Computed values

compound; symmetry; system; theory; paramagnet's gap by DMFT [eV]; mass enhancement by DMFT; electronic heat capacity coefficient γ by DMFT, per formula unit [mJ/(mol K²)]; paramagnet's largest lasting local moment along one axis by DMFT [μB]; largest instantaneous local moment along one axis by DMFT [μB]; measured
CFe2SiY; Cmcm, No. 63; double counting: fixed, bands: pbesol, kelvin: 600; PBEsol+DMFT at 600 K with a fixed double counting, paramagnetic; 0.0; 1.92; 36.2; 0.67; 1.84; CFe2SiY (Cmcm): band gap = 0 eV (a metal, no gap)